| Formula | Space group | Case | Method | Volume [Å³/atom] |
|---|---|---|---|---|
| Na₂FrAsTe₄ | I4̄2m, tetragonal | - | r2SCAN | 40.7 |
| Co₃FeCa₂Si₂P₂ | C2, monoclinic | -1.2% biaxial strain in the (001) plane | HSE06 | 13.8 |